Calculated properties

Within HSE06 hybrid DFT, O on C's site near the interface of SiO2 on the polar faces of 4H-SiC (3.6 Å into the 4H-SiC from interface 2, the C face, (000-1), of 4H-SiC against SiO2, at a site bonded to 4 Si) (remark: one site in one model; this method missed its lab check) is found to have an isotropic Si-29 hyperfine coupling of the atom with the most spin (charge state -1) of -27.4 MHz.
Substitutional Sr on the Al site in ordered AlSb0.5As0.5 (space group P-4m2, No. 115) (an ordered alloy) was studied in DD-RSH-CAM (remark: unreliable, as a larger cell changes the relaxation energy greatly; this method missed its lab check on levels), where its relaxation energy (electron capture at charge 0) equals 0.23 eV and its mean phonon energy (electron capture at charge 0) equals 30 meV.
Migration of the Zn interstitial in cubic Sc2O3 (path: the lowest for long-range travel, charge +2) was studied in r2SCAN meta-GGA (remark: a rival form or path lies close; not checked against measurements), where its migration barrier at a hydrostatic volume change of -1.5% equals 0.851 eV, its migration barrier at a hydrostatic volume change of +1.5% equals 0.672 eV, its migration barrier at -2% biaxial strain in the (001) plane in the most favourable orientation equals 0.843 eV, its migration barrier at +2% biaxial strain in the (001) plane in the most favourable orientation equals 0.552 eV, its migration barrier at -1% strain under uniaxial stress along [110] in the most favourable orientation equals 0.730 eV and its migration barrier at +1% strain under uniaxial stress along [110] in the most favourable orientation equals 0.687 eV.
gaseous MoCl4(thf)2 (name: tetrachlorobis(tetrahydrofuran)molybdenum) was studied in G0W0@ωB97X-D3(BJ)//ωB97X-D3(BJ) (remark: not checked against measurements), where its binding energy of occupied level 25 (counted from the highest, with levels of like energy grouped) equals 15.2 eV, its binding energy of occupied level 26 (counted from the highest, with levels of like energy grouped) equals 15.8 eV, its binding energy of occupied level 27 (counted from the highest, with levels of like energy grouped) equals 15.9 eV, its binding energy of occupied level 28 (counted from the highest, with levels of like energy grouped) equals 17.9 eV, its binding energy of occupied level 29 (counted from the highest, with levels of like energy grouped) equals 17.9 eV and its binding energy of occupied level 30 (counted from the highest, with levels of like energy grouped) equals 18.3 eV.
Within HSE06 ΔSCF on r²SCAN+rVV10 geometries, a Cl atom (bonded to Ti, and to Zr of the surface; one of 3 alike) of intact adsorbed TiCl4 on pristine monoclinic ZrO2(-111) (coverage 0.75 per nm²) (remark: not checked against measurements) is found to have a core-level Cl 2p3/2 binding-energy shift (relative to Cl bonded to Ti in gaseous TiCl4) of -1.95 eV.
Within rev-vdW-DF2, the band of the N-C stretch of CH2 bonded to C and N (the 4th highest in wavenumber of 4 such; one mode per cell) at the reacting site after the step Hf(NEtMe)4 → Hf(NEtMe)3* + NEtMe* on Si3N4(0001) (β phase, clean surface) (1.5 nm² cell) (remark: not checked against measurements; the product may have lower forms) is found to have an infrared intensity (per cell, field normal to the surface) of 2.8 km/mol.
Within ωB97M-V//ωB97X-D3(BJ), the reaction of TaBr3F2 with HF to form TaBr2F3 and HBr in the gas phase (remark: this method missed its lab check on activation energies) is found to have an activation enthalpy at 298 K (from separated reactants, singlet path) of -9.7 kJ/mol.
Within r²SCAN with half a core hole, an O atom (of a hydroxyl; neighbours Ga at 1.95 Å (which has 4 O), Ga at 1.99 Å (5 O); H at 0.977 Å; 0.98 Å from the defect) at interstitial H (charge +1; as a hydroxyl; nearest metals Ga at 2.5 Å, Ga at 2.5 Å, Zn at 2.6 Å, Zn at 2.9 Å and Ga at 3.1 Å) in a-Ga-Zn-O (cation ratio Ga:Zn = 5:1) (1 eV broadening, energy scale calibrated to ZnO's measured peak) (remark: not checked against measurements; a learned potential made the glass) is found to have a peak cross-section of the O K-edge absorption (1st of 2 peaks) of 1.00 Mb and a peak cross-section of the O K-edge absorption (2nd of 2 peaks) of 1.65 Mb.
Within TASK on r²SCAN geometries, beta-Ga2O3 (C2/m) containing 3.2×10²¹ lead atoms per cubic centimeter in place of 8.33% of its gallium atoms (periodic array of neutral dopants, site beside 6 O, at the undoped r2SCAN lattice, site symmetry m, no spin-orbit coupling) (remark: not checked against measurements; its carriers are neither clearly free nor bound) is found to have a magnetic moment per dopant of 0.98 μB, a magnetic moment on Pb of 0.37 μB and a magnetic moment on Pb's neighbors of 0.61 μB.
Within r2SCAN meta-GGA, the H-W pair (H(i)–W(Hf)) in baddeleyite-type HfO2 (net spin 1 μB at charge -2 and 0 μB at charge -3) (remark: such barriers missed their lab check, and real ones can be far lower) is found to have a classical capture barrier from the configuration-coordinate curves (electron capture at charge -2) of 0.10 eV and a Marcus capture barrier (electron capture at charge -2) of 0.10 eV.
The band of the symmetric C-H stretch of CH3 bonded to Ir (one mode per cell) at the reacting site after the step Pt(MeCp)Me3 → Pt(MeCp)Me2* + Me* on pristine Ir(111) (1.0 nm² cell) was studied in r²SCAN+rVV10 (remark: not checked against measurements; other bonds also changed, which the equation doesn't show; the product may have lower forms), where its infrared intensity (per cell, field normal to the surface) equals 3.2 km/mol.
thermally activated (plasma-free) ALD of Mo5Si3 on Mo5Si3(110) with Si termination, exposures in the order MoOCl4, SiH4, H2 (doses: 10 Pa for 2 s then 100 Pa for 10 s then 100 Pa for 10 s, with 5 s purges) was studied in a mean-field microkinetic model on r²SCAN+rVV10//rev-vdW-DF2 (worse than guessing on published processes) (remark: this model missed its lab check; saturation is unsure, as dense layers rebuild the surface; no growth of Mo5Si3, with solid SiO2 favoured; that may be false, as this functional puts deposition too far uphill), where its net Mo growth per cycle (100 °C) equals 0.00 atoms/nm², its net Si growth per cycle (100 °C) equals 0.00 atoms/nm², its net Mo growth per cycle (200 °C) equals 0.00 atoms/nm², its net Si growth per cycle (200 °C) equals 0.00 atoms/nm², its net Mo growth per cycle (300 °C) equals 0.00 atoms/nm² and its net Si growth per cycle (300 °C) equals 0.00 atoms/nm².
Within ωB97X-D3(BJ), the gas-phase protolysis TaBr3I2 + HI → TaBr2I3 + HBr is found to have a Ta-I distance (new bond in the first product) of 2.61 Å, a Ta-I Mayer bond order (new bond in the first product) of 1.26, a Hirshfeld charge on the Ta in the first product of 0.39 e, a H-Br distance (new bond in the second product) of 1.42 Å and a H-Br Mayer bond order (new bond in the second product) of 0.99.
Within rev-vdW-DF2, the band of the O-H stretch of weakly hydrogen-bonded OH bonded to Si (one mode per cell) at the reacting site after the step O-H* + HfCl4 → O-HfCl3* + HCl on (101) surface of low cristobalite (SiO2) carrying 2.4 Me3SiO and 2.4 OH groups per nm² (1.6 nm² cell) (remark: such values missed their lab check in r2SCAN+rVV10; one of several forms of this termination; the product may have lower forms) is found to have a harmonic wavenumber of 3673 cm-1.
Within HSE06 ΔSCF on r²SCAN geometries, the Ti-F pair (Ti(Hf)–F(O)) in hafnon (HfSiO4) (charge +1, atom: Hf with 7 O at 2.04 to 2.33 Å and 1 F at 2.22 Å, 2.2 Å from the defect) (remark: such values missed their lab check, which had only other elements; the frozen core may make Hf's shifts 10 to 20% too large) is found to have a core-level Hf 4f binding-energy shift (relative to the perfect crystal) of 0.56 eV.
a shorted capacitor of wurtzite Al0.67Sc0.33N (0001) between Mo(110) electrodes (8 cation planes thick, ordered alloy with zigzag chains of the rarer cation, bcc Mo strained to fit the film, abrupt single-domain model, with Ta in place of the metal of the electrode's first plane at its top interface, at the top electrode) was studied in TASK on r²SCAN+rVV10 geometries (remark: the same calculation in r2SCAN+rVV10 missed its lab check; includes any change in the interface's bonding), where its change in the electron barrier on polarization switching (pointing away from the electrode minus toward it) equals -0.82 eV.
Mo in an interstitial position in zinc-blende GaAs (space group F-43m, No. 216) (net spin 2 μB at charge +2 and 1 μB at charge +1) was studied in HSE06 hybrid DFT (remark: such values missed their lab check), where its emission width at 0 K (electron capture at charge +2) equals 0.11 eV and its emission width at 0 K (hole capture at charge +1) equals 0.12 eV.
Within HSE06 hybrid DFT, the vacancy-Ti pair (V(O)–Ti(Mg)) in periclase (MgO) (charge +1, spin 1/2, about C2v symmetry, nucleus: Ti with 5 O at 2.01 to 2.13 Å, part of the defect and with the most spin) (remark: transition-metal guests' couplings missed their lab check; the orbital term is left out, and may be large) is found to have an axial ⁴⁷Ti hyperfine coupling b (A∥ = a + 2b) of 16.8 MHz.
A metal with a share of the trapped electrons at interstitial H (charge -1; with two electrons trapped on metals) in a-Ga-Zn-O (cation ratio Ga:Zn = 2:1) was studied in r2SCAN meta-GGA (remark: such values missed their lab check; a learned potential made the glass; some sites may ionize in a larger cell; some sites aren't minima in HSE06; most sites include a lasting rearrangement of the glass), where its size of the quadrupole coupling C_Q of ⁶⁷Zn (mean over 21 sites where that is Zn) equals 23.5 MHz, its size of the quadrupole coupling C_Q of ⁶⁷Zn (lowest of 21 sites where that is Zn) equals 11.6 MHz, its size of the quadrupole coupling C_Q of ⁶⁷Zn (highest of 21 sites where that is Zn) equals 44.1 MHz, its scatter (1σ) of the size of the quadrupole coupling C_Q of ⁶⁷Zn (over 21 sites where that is Zn) equals 10.2 MHz, its size of the quadrupole coupling C_Q of ⁶⁷Zn (mean over the 3 sites where it's bonded to 2 O) equals 38.2 MHz and its size of the quadrupole coupling C_Q of ⁶⁷Zn (mean over the 18 sites where it's bonded to 3 O) equals 21.1 MHz.
An Al atom (in CH3Al; bonded to C, and to 4 Mo of the surface) of reacted AlMeCl2 (split into CH3Al (on Mo) and 2 × Cl (on Mo)) on bare Mo(110) surface (coverage 0.89 per nm²) was studied in RPBE ΔSCF on r²SCAN+rVV10 geometries (remark: not checked against measurements; other products may be lower), where its core-level Al 2p3/2 binding-energy shift (relative to Al bonded to C and 2 Cl in gaseous AlMeCl2, after adding the adsorbate-free surface's work function) equals -4.88 eV.
The vacancy-N pair (V(Al)–N(i)) in Al8Mo3 (space group C2/m, No. 12) (vacancy on the 4i Al site whose nearest neighbor is Al at 2.65 Å, cell with β = 101°) was studied in DFT (PBEsol) (remark: not checked against measurements), where its formation energy relative to that of N's most stable site (extreme Al-rich limit, where a native defect costs no energy) equals 2.29 eV, its formation energy relative to that of N's most stable site (extreme Mo-rich limit, where a native defect costs no energy) equals 1.34 eV and its formation energy relative to that of N's most stable site (chemical potentials midway between their two extremes) equals 1.80 eV.
A Zn atom (neighbours O at 1.90, 1.96 and 1.97 Å; H at 1.70 Å; nearest metal Zn at 2.66 Å; 1.7 Å from the defect) at an O vacancy with one H 2.3 Å away (charge -1; as H on metal; the missing O was bonded to 2 In and 1 Zn; the metals nearest to the vacant site are In at 1.6 Å, In at 1.8 Å, Zn at 2.3 Å, Zn at 2.8 Å and Zn at 3.3 Å) in amorphous In-Ga-Zn oxide (In:Ga:Zn = 2:1:2) was studied in r2SCAN meta-GGA (remark: not checked against measurements; a learned potential made the glass; metals trap two of the electrons, and in HSE06 such forms are almost never as stable as charge +1; without the cell's charged background, about 0.2 eV higher per unit of positive charge; with the core hole its sign may differ), where its initial-state Zn 1s binding-energy shift (relative to its element's mean in the defect-free film) equals 0.38 eV and its initial-state Zn 1s binding-energy shift (relative to the same atom without the defect) equals 0.36 eV.
V_O–F complex near the a-HfO2/a-Al2O3 interface (0.9 Å into the amorphous HfO2 from interface 1) was studied in HSE06 hybrid DFT (remark: one site in one model; the defect moves or rebonds away from this site; a lower structure may be missing; not checked against measurements), where its binding energy (positive if bound) relative to a free F atom (Fermi level at the VBM of amorphous HfO2) equals 2.18 eV and its binding energy (positive if bound) relative to a free F atom (Fermi level at mid-gap of amorphous HfO2) equals 4.96 eV.
Within LAK on r²SCAN geometries, R3m InGaZnO4 with Ti substituted for 4% of the Zn atoms (4.9×10²⁰ cm⁻³) (crystal with Ga and Zn in separate layers, periodic array of neutral dopants, at the undoped r2SCAN lattice, no spin-orbit coupling) (remark: not checked against measurements) is found to have a shift of the valence band edge on doping (aligned at the host's cores) of -0.021 eV, a spectral weight kept by the valence band edge of 82 %, a share of the valence band edge on Ti of 0.1 %, a shift of the conduction band edge on doping (aligned at the host's cores) of -0.012 eV, a spectral weight kept by the conduction band edge of 99 % and a share of the conduction band edge on Ti of 0.2 %.